| formula | case | theory | remark | optical effective mass along c (undoped host with as many electrons in rigid bands) [m_e] | optical effective mass perpendicular to c (undoped host with as many electrons in rigid bands) [m_e] |
|---|---|---|---|---|---|
| Mo-site-doped 2H-MoS2 (P63/mmc) with an atomic ratio Re/(Mo + Re) of 2% (3.7×10²⁰ cm⁻³) | layered bulk crystal, periodic neutral dopants, pristine r2SCAN+rVV10 cell, no SOC | r2SCAN on r2SCAN+rVV10 geometries | the same calculation in HSE06 missed its lab check | 0.757 | 0.662 |
| Zn2SnO4 (P4122) with 12.5% In substitution for Zn (3.1×10²¹ cm⁻³) | ordered array of neutral impurities, 4 nearest-neighbor O, pure host's r2SCAN lattice, local symmetry 2, spin-orbit coupling neglected | HSE06 on r2SCAN geometries | this method missed its lab check; another form is close in energy, and other methods may prefer it | 0.556 | 0.573 |